Simulation summary

According to r2SCAN+rVV10, the reaction Si2H6 → SiH2(SiH3)* + H* on clean silicon (100) surface with p(2×2) ordering of buckled dimers (1.18 nm² supercell) has a length of the new Si-Si bond in the product of 2.35 Å and a length of the new H-Si bond in the product of 1.50 Å.
At the r2SCAN+rVV10 level, the reaction Si2H6(g) → SiH3* + SiH3* (dissociative adsorption; SiH3 goes to the Si atom and SiH3 to the C atom) at the two atoms of one dimer (bare Si and bare C) on otherwise H-covered Si(001) with a (2×1) reconstruction (2.36 nm² surface cell) shows a length of the newly formed Si-Si bond in the product of 2.34 Å and a Si-C bond length of the newly formed bond in the product of 1.88 Å.